Simulation summary

Crystal & System & Method & Remark & Vibrational frequency of He in the fixed host (lowest of three modes) [cm⁻¹] & Vibrational frequency of He in the fixed host (middle of three modes) [cm⁻¹] & Vibrational frequency of He in the fixed host (highest of three modes) [cm⁻¹] \\
\hline
one helium atom introduced into the amorphous Ru$_{50}$Ta$_{50}$ structure & in one cell, at the most stable site, with nearby atoms Ta 1.89, Ta 2.22, Ru 2.37 Å away & r²SCAN & a learned potential made the glass & 400 & 420 & 754 \\